Calculated properties

Calculations on La substituting for Y in Y2AgNi3Ge4 in C222 (1 in 6) with r2SCAN yield a DOS near EF (about ±0.4 eV) of 0.462 states/eV per atom.
Calculations on Sb substituting for Si in Ti5Si3 in P63/mcm (1 in 18) with HSE06 yield a DOS near EF (about ±0.4 eV) of 0.425 states/eV per atom.
Calculations on trigonal YPt₂Al₃ in #164 with r2SCAN+D3(BJ) (remark: doubtful) yield a DOS near EF (about ±0.4 eV) of 0.354 states/eV per atom.
With HISS, we obtain for v_Cu× in tetragonal Mg₃AgCu₂ in #123 (24-atom cell) a DOS near EF (about ±0.4 eV) of 0.267 states/eV per atom.
With vdW-DF3-opt2, we obtain for monoclinic BaSbAs₂ in #12 a DOS near EF (about ±0.4 eV) of 0.189 states/eV per atom.
With MS-B86bl, we obtain for monoclinic NbW₆Al in #12 a DOS near EF (about ±0.4 eV) of 0.628 states/eV per atom.
Calculations on Pd2In in C2/m with PBEsol yield a DOS near EF (about ±0.4 eV) of 0.327 states/eV per atom.
With HSE06, we obtain for Cd substituting for Ga in Fe6Ga2B in P31m (1 in 6) a DOS near EF (about ±0.4 eV) of 0.273 states/eV per atom, a spin polarisation in the vicinity of the Fermi level of -30.28 %, a cell spin magnetic moment of 49.33 μ_B and a maximum site-projected spin moment of 3.103 μ_B.
Calculations on Nb_Ta in orthorhombic Zr₃TaSi₂ in #42 (1 in 6) with PBEsol yield a DOS near EF (about ±0.4 eV) of 0.470 states/eV per atom.
With rMS-RPBEl, we obtain for Mn substituting for Co (site 1 of 2) in Ti6Co7Al16 in Fm-3m (1 in 7) a DOS near EF (about ±0.4 eV) of 0.699 states/eV per atom, a spin polarisation in the vicinity of the Fermi level of -21.29 %, a cell spin magnetic moment of 4.641 μ_B and a maximum site-projected spin moment of 1.639 μ_B.
Calculations on Li_Mg in tetragonal CaMg₂Au₂ in #139 (1 in 10) with r2SCAN-L yield a DOS near EF (about ±0.4 eV) of 0.429 states/eV per atom.
With SCAN+rVV10, we obtain for trigonal Ti₃CrAl₂C₂ in #156 a DOS near EF (about ±0.4 eV) of 0.464 states/eV per atom.
With r2SCAN, we obtain for rhombohedral AgAl₆ in #166 a DOS near EF (about ±0.4 eV) of 0.311 states/eV per atom.
With OFR2, we obtain for a neutral Cu interstitial in Hf3Ta2S5Se5 in P3m1 (45-atom cell) a DOS near EF (about ±0.4 eV) of 0.367 states/eV per atom.
With rMS-RPBEl, we obtain for v_Ti× in tetragonal Ti₂Pt₂Pd in #127 (30-atom cell) a DOS near EF (about ±0.4 eV) of 0.653 states/eV per atom.
With PBEsol, we obtain for Ag_Mg in cubic MgTiFe₄ in #216 (1 in 4) (remark: doubtful) a DOS near EF (about ±0.4 eV) of 0.849 states/eV per atom, a spin polarisation in the vicinity of the Fermi level of 1.49 %, a cell spin magnetic moment of 21.64 μ_B and a maximum site-projected spin moment of 1.598 μ_B.